Calculated properties

With rev-vdW-DF2, we obtain for Mo(C$_6$H$_6$)(CO)$_3$* dissociation into Mo(C$_6$H$_6$)(CO)$_2$* and CO* on Mo(110) with 9.1 preadsorbed NH per nm² (1.75 nm² cell) (remark: this method missed its lab check on clean surfaces' barriers; the barrier may be too high, as the path starts above the reactants' lowest state; counts from the reactant's rearranged layer; the top may be too high, as its layer is in a higher form than the reactant's) an apparent activation energy relative to the gas-phase reactant of -2.59 eV and a difference in gas-referenced transition-state energy between the covered and clean surfaces (covered − clean) of 2.25 eV.

With r²SCAN+rVV10//rev-vdW-DF2, we obtain for the bond-breaking step Ir(CH$_2$CHCH$_2$)$_3$* → Ir(CH$_2$CHCH$_2$)$_2$(CH$_2$CHCH)* + hydrogen adatom on iridium (111) with a preadsorbed CH$_2$CHCH$_2$ density of 3.1 nm⁻² (1.61 nm² cell) (remark: the same calculation in rev-vdW-DF2 missed its lab check on clean surfaces' barriers; the barrier may be far too high, as the path may not begin at the reactant's lowest pose; any barrier to entering the layer is left out) an apparent activation energy relative to the gas-phase reactant of -0.67 eV.

With r²SCAN+rVV10//rev-vdW-DF2, we obtain for HCOOH* dissociation into HCO* and OH* on Ru(0001) with 2.9 preadsorbed CH$_2$CHCH$_2$ per nm² (1.02 nm² cell) (remark: the same calculation in rev-vdW-DF2 missed its lab check on clean surfaces' barriers; any barrier to entering the layer is left out) an apparent activation energy relative to the gas-phase reactant of -0.83 eV.